Calculated properties

## Ba₂IrPt₃Ge₄ in P-4m2, Cs-on-Ba substitution (Cs_Ba), 1/8 substitution
optB88-vdW results
remark: doubtful: it includes the strain energy of another functional's geometry
substitution energy E_sub: 2.72 eV

## Ga2Al3P5 in C2, Si substituting for Al (site 2 of 2), 1 in 9
mBEEF results
remark: doubtful: it includes the strain energy of another functional's geometry
substitution energy E_sub: 2.35 eV